DFT results

monoclinic Ca₄H₆BrCl (C2/m, monoclinic), +1.5% biaxial strain parallel to (010); DD-RSH-CAM; calculated energy gap 3.40 eV